Calculated properties

Crystal	Space group	Method	Result
V15Cr	Cmmm	r²SCAN	average Bader charge of V 0.05 e; average Bader charge of Cr -0.70 e
FrAtCl4	C2/c	r2SCAN+rVV10	average Bader charge of Fr 0.89 e; average Bader charge of At 1.34 e; average Bader charge of Cl -0.56 e
Zr3Pd2Cu	P4/mmm	r²SCAN	average Bader charge of Zr 1.41 e; average Bader charge of Pd -1.52 e; average Bader charge of Cu -1.20 e
Zr4CO	Pnc2	r²SCAN	average Bader charge of Zr 0.95 e; average Bader charge of C -2.31 e; average Bader charge of O -1.50 e